Computed values

1. isolated neutral Si–Ru diatomic system, zero of energy at infinitely separated atoms, lowest electronic state obtained: scalar-relativistic PBE0 (remark: not checked against measurements) potential energy of interaction with the atoms 0.2 Å apart 11111.7 eV, potential energy of interaction with the atoms 0.25 Å apart 6804.8 eV, potential energy of interaction with the atoms 0.3 Å apart 4461.6 eV, potential energy of interaction with the atoms 0.35 Å apart 3101.2 eV, potential energy of interaction with the atoms 0.4 Å apart 2218.7 eV, potential energy of interaction with the atoms 0.45 Å apart 1587.6 eV
2. isolated neutral As–Zr diatomic system, zero of energy at infinitely separated atoms, lowest electronic state obtained: scalar-relativistic ωB97M-V (remark: not checked against measurements) potential energy of interaction with the atoms 1.3 Å apart 44.95 eV, potential energy of interaction with the atoms 1.4 Å apart 29.43 eV, potential energy of interaction with the atoms 1.5 Å apart 18.42 eV, potential energy of interaction with the atoms 1.6 Å apart 10.82 eV, potential energy of interaction with the atoms 1.8 Å apart 2.154 eV, potential energy of interaction with the atoms 2 Å apart -1.576 eV
3. isolated neutral Y–Ir diatomic system, zero of energy at infinitely separated atoms, lowest electronic state obtained: scalar-relativistic LDA (remark: not checked against measurements) potential energy of interaction with the atoms 0.35 Å apart 10112.3 eV, potential energy of interaction with the atoms 0.4 Å apart 6952.6 eV, potential energy of interaction with the atoms 0.45 Å apart 4878.1 eV, potential energy of interaction with the atoms 0.5 Å apart 3448.4 eV, potential energy of interaction with the atoms 0.6 Å apart 1834.3 eV, potential energy of interaction with the atoms 0.7 Å apart 1054.0 eV
4. isolated neutral Pt–Hg diatomic system, zero of energy at infinitely separated atoms, lowest electronic state obtained: scalar-relativistic LDA (remark: not checked against measurements; lacks spin-orbit coupling, which matters here) potential energy of interaction with the atoms 2 Å apart 1.426 eV, potential energy of interaction with the atoms 2.2 Å apart -0.955 eV, potential energy of interaction with the atoms 2.4 Å apart -1.571 eV
5. isolated neutral Ca–Y diatomic system, zero of energy at infinitely separated atoms, lowest electronic state obtained: scalar-relativistic MP2 (remark: not checked against measurements) potential energy of interaction with the atoms 1.5 Å apart 21.64 eV, potential energy of interaction with the atoms 1.6 Å apart 15.37 eV, potential energy of interaction with the atoms 1.8 Å apart 8.179 eV, potential energy of interaction with the atoms 2 Å apart 4.474 eV, potential energy of interaction with the atoms 2.6 Å apart 0.936 eV, potential energy of interaction with the atoms 2.8 Å apart 0.464 eV
6. an isolated pair of neutral Al and Ca atoms, lowest electronic state found, relative to the separate atoms: scalar-relativistic MP2 (remark: not checked against measurements) potential energy of interaction with the atoms 0.15 Å apart 9323.2 eV, potential energy of interaction with the atoms 0.2 Å apart 5357.5 eV, potential energy of interaction with the atoms 0.25 Å apart 3368.2 eV, potential energy of interaction with the atoms 0.3 Å apart 2290.5 eV, potential energy of interaction with the atoms 0.4 Å apart 1184.4 eV, potential energy of interaction with the atoms 0.45 Å apart 855.4 eV
7. isolated neutral Ge–Bi diatomic system, zero of energy at infinitely separated atoms, lowest electronic state obtained: scalar-relativistic PBE0 (remark: not checked against measurements; lacks spin-orbit coupling, which matters here) potential energy of interaction with the atoms 1.1 Å apart 141.4 eV, potential energy of interaction with the atoms 1.2 Å apart 90.04 eV, potential energy of interaction with the atoms 1.3 Å apart 57.88 eV, potential energy of interaction with the atoms 1.4 Å apart 37.21 eV, potential energy of interaction with the atoms 1.5 Å apart 23.63 eV, potential energy of interaction with the atoms 1.6 Å apart 14.58 eV
8. isolated neutral B–Zn diatomic system, zero of energy at infinitely separated atoms, lowest electronic state obtained: scalar-relativistic MP2 (remark: not checked against measurements) potential energy of interaction with the atoms 0.35 Å apart 853.0 eV, potential energy of interaction with the atoms 0.4 Å apart 617.3 eV, potential energy of interaction with the atoms 0.45 Å apart 453.3 eV, potential energy of interaction with the atoms 0.5 Å apart 333.3 eV, potential energy of interaction with the atoms 0.6 Å apart 180.6 eV, potential energy of interaction with the atoms 0.7 Å apart 102.7 eV
9. isolated neutral Co–Ta diatomic system, zero of energy at infinitely separated atoms, lowest electronic state obtained: scalar-relativistic LDA (remark: not checked against measurements; lacks spin-orbit coupling, which matters here) potential energy of interaction with the atoms 1.6 Å apart -2.260 eV, potential energy of interaction with the atoms 1.8 Å apart -5.109 eV, potential energy of interaction with the atoms 2 Å apart -5.406 eV
10. an isolated pair of neutral Se and Pb atoms, lowest electronic state found, relative to the separate atoms: scalar-relativistic PBE0 (remark: not checked against measurements) potential energy of interaction with the atoms 0.35 Å apart 9560.5 eV, potential energy of interaction with the atoms 0.4 Å apart 6608.7 eV, potential energy of interaction with the atoms 0.45 Å apart 4666.7 eV, potential energy of interaction with the atoms 0.5 Å apart 3324.9 eV, potential energy of interaction with the atoms 0.6 Å apart 1784.7 eV, potential energy of interaction with the atoms 0.7 Å apart 1036.7 eV
11. isolated neutral Zn–Ru diatomic system, zero of energy at infinitely separated atoms, lowest electronic state obtained: scalar-relativistic ωB97M-V (remark: not checked against measurements) potential energy of interaction with the atoms 2.2 Å apart -0.236 eV, potential energy of interaction with the atoms 2.4 Å apart -0.398 eV
12. an isolated pair of neutral Ru and Hg atoms, lowest electronic state found, relative to the separate atoms: scalar-relativistic Hartree-Fock (remark: not checked against measurements) potential energy of interaction with the atoms 1.5 Å apart 38.52 eV, potential energy of interaction with the atoms 1.6 Å apart 27.11 eV, potential energy of interaction with the atoms 1.8 Å apart 12.68 eV, potential energy of interaction with the atoms 2 Å apart 5.846 eV, potential energy of interaction with the atoms 2.2 Å apart 2.628 eV, potential energy of interaction with the atoms 2.4 Å apart 1.148 eV
13. isolated neutral Li–Cr diatomic system, zero of energy at infinitely separated atoms, lowest electronic state obtained: scalar-relativistic r2SCAN (remark: not checked against measurements) potential energy of interaction with the atoms 0.3 Å apart 701.4 eV, potential energy of interaction with the atoms 0.35 Å apart 478.5 eV, potential energy of interaction with the atoms 0.4 Å apart 337.8 eV, potential energy of interaction with the atoms 0.45 Å apart 246.4 eV, potential energy of interaction with the atoms 0.5 Å apart 184.9 eV, potential energy of interaction with the atoms 0.6 Å apart 110.8 eV
14. isolated neutral V–Ge diatomic system, zero of energy at infinitely separated atoms, lowest electronic state obtained: scalar-relativistic Hartree-Fock (remark: not checked against measurements) potential energy of interaction with the atoms 0.6 Å apart 671.6 eV, potential energy of interaction with the atoms 0.7 Å apart 401.5 eV, potential energy of interaction with the atoms 0.8 Å apart 255.5 eV, potential energy of interaction with the atoms 0.9 Å apart 166.0 eV, potential energy of interaction with the atoms 1 Å apart 106.9 eV, potential energy of interaction with the atoms 1.1 Å apart 68.88 eV
15. isolated neutral B–Sn diatomic system, zero of energy at infinitely separated atoms, lowest electronic state obtained: scalar-relativistic CCSD(T) (remark: not checked against measurements) potential energy of interaction with the atoms 1.5 Å apart 3.980 eV, potential energy of interaction with the atoms 1.6 Å apart 1.582 eV, potential energy of interaction with the atoms 1.8 Å apart -1.004 eV, potential energy of interaction with the atoms 2 Å apart -2.219 eV
16. isolated neutral S–In diatomic system, zero of energy at infinitely separated atoms, lowest electronic state obtained: scalar-relativistic LDA (remark: not checked against measurements) potential energy of interaction with the atoms 1.3 Å apart 30.56 eV, potential energy of interaction with the atoms 1.4 Å apart 18.75 eV, potential energy of interaction with the atoms 1.5 Å apart 10.63 eV, potential energy of interaction with the atoms 1.6 Å apart 5.070 eV, potential energy of interaction with the atoms 1.8 Å apart -1.087 eV, potential energy of interaction with the atoms 2 Å apart -3.500 eV
17. isolated neutral Sn–Cs diatomic system, zero of energy at infinitely separated atoms, lowest electronic state obtained: scalar-relativistic Hartree-Fock (remark: not checked against measurements) potential energy of interaction with the atoms 0.8 Å apart 793.5 eV, potential energy of interaction with the atoms 0.9 Å apart 507.2 eV, potential energy of interaction with the atoms 1 Å apart 327.2 eV, potential energy of interaction with the atoms 1.1 Å apart 215.8 eV, potential energy of interaction with the atoms 1.2 Å apart 146.6 eV, potential energy of interaction with the atoms 1.3 Å apart 102.2 eV
18. isolated neutral V–Ru diatomic system, zero of energy at infinitely separated atoms, lowest electronic state obtained: scalar-relativistic Hartree-Fock (remark: not checked against measurements) potential energy of interaction with the atoms 1.2 Å apart 38.15 eV, potential energy of interaction with the atoms 1.3 Å apart 23.00 eV, potential energy of interaction with the atoms 1.4 Å apart 14.23 eV, potential energy of interaction with the atoms 1.5 Å apart 9.440 eV, potential energy of interaction with the atoms 1.6 Å apart 6.466 eV, potential energy of interaction with the atoms 1.8 Å apart 3.242 eV
19. isolated neutral Be–Kr diatomic system, zero of energy at infinitely separated atoms, lowest electronic state obtained: scalar-relativistic r2SCAN (remark: not checked against measurements) potential energy of interaction with the atoms 0.8 Å apart 89.70 eV, potential energy of interaction with the atoms 0.9 Å apart 61.10 eV, potential energy of interaction with the atoms 1 Å apart 41.64 eV, potential energy of interaction with the atoms 1.1 Å apart 28.28 eV, potential energy of interaction with the atoms 1.2 Å apart 19.21 eV, potential energy of interaction with the atoms 1.3 Å apart 13.14 eV
20. isolated neutral P–Re diatomic system, zero of energy at infinitely separated atoms, lowest electronic state obtained: scalar-relativistic r2SCAN (remark: not checked against measurements) potential energy of interaction with the atoms 0.6 Å apart 863.0 eV, potential energy of interaction with the atoms 0.7 Å apart 509.5 eV, potential energy of interaction with the atoms 0.8 Å apart 313.2 eV
21. an isolated pair of neutral Zn and Cd atoms, lowest electronic state found, relative to the separate atoms: scalar-relativistic ωB97M-V (remark: not checked against measurements) potential energy of interaction with the atoms 1.4 Å apart 29.22 eV, potential energy of interaction with the atoms 1.5 Å apart 19.39 eV, potential energy of interaction with the atoms 1.6 Å apart 13.02 eV, potential energy of interaction with the atoms 1.8 Å apart 6.042 eV, potential energy of interaction with the atoms 2 Å apart 2.889 eV, potential energy of interaction with the atoms 2.2 Å apart 1.405 eV
22. an isolated pair of neutral Ne and Ti atoms, lowest electronic state found, relative to the separate atoms: scalar-relativistic PBE0 (remark: not checked against measurements) potential energy of interaction with the atoms 2.6 Å apart 0.197 eV, potential energy of interaction with the atoms 2.8 Å apart 0.145 eV
23. an isolated pair of neutral B and Se atoms, lowest electronic state found, relative to the separate atoms: scalar-relativistic MP2 (remark: not checked against measurements) potential energy of interaction with the atoms 0.1 Å apart 11781.8 eV, potential energy of interaction with the atoms 0.125 Å apart 8149.9 eV, potential energy of interaction with the atoms 0.15 Å apart 5880.5 eV, potential energy of interaction with the atoms 0.2 Å apart 3349.1 eV, potential energy of interaction with the atoms 0.25 Å apart 2104.9 eV, potential energy of interaction with the atoms 0.3 Å apart 1430.4 eV
24. isolated neutral Al–Pd diatomic system, zero of energy at infinitely separated atoms, lowest electronic state obtained: scalar-relativistic MP2 (remark: not checked against measurements) potential energy of interaction with the atoms 0.5 Å apart 1133.3 eV, potential energy of interaction with the atoms 0.6 Å apart 645.7 eV, potential energy of interaction with the atoms 0.7 Å apart 390.8 eV, potential energy of interaction with the atoms 0.8 Å apart 245.3 eV, potential energy of interaction with the atoms 0.9 Å apart 155.5 eV, potential energy of interaction with the atoms 1 Å apart 97.02 eV